Q: What does HISS give for V_O defect in the interface region of a-HfO2 on a-In2O3 (z = 5.3 Å into a-In2O3 (z = 0 at interface 2), bonding neighbors: 4 In) (remark: one site in one model; shallow levels aren't counted; the defect moves or rebonds away from this site; a lower structure may be missing)?
A: The stable charge across the gap of amorphous In2O3 is 2 e.